The reaction Si2H6(g) → SiH3* + SiH3* (dissociative adsorption; SiH3 goes to the P atom and SiH3 to the In atom) at the two atoms of one dimer (bare In and bare P) on clean mixed-dimer InP(001)-(2×4) surface (slab model with a 2.77 nm² lateral cell) was studied in r2SCAN+rVV10, where its d_Si-P (new bond, final state) equals 2.23 Å and its d_Si-In (new bond, final state) equals 2.78 Å.
The reaction SiHCl3(g) → SiHCl2* + Cl* (dissociative adsorption; SiHCl2 goes to the P atom and Cl to the Si atom) at the two atoms of one dimer (bare Si and bare P) on otherwise hydrogen-covered silicon (001)-(2×1) surface (slab model with a 2.36 nm² lateral cell) was studied in r2SCAN+rVV10, where its d_Si-P (new bond, final state) equals 2.24 Å and its d_Cl-Si (new bond, final state) equals 2.09 Å.